Computed values

[DFT (PBEsol)] Zn2Ge2PAs3 (P1, #1), -2% strain applied along the [100] axis: E_strained − E_unstrained = 2.897 meV per atom, uniaxial tensile stress (negative in compression) = -2.064 GPa
[MACE-MPA-0 (machine-learned potential)] SrAgSn (P-6m2, #187): ΔH_f = -0.5 eV/atom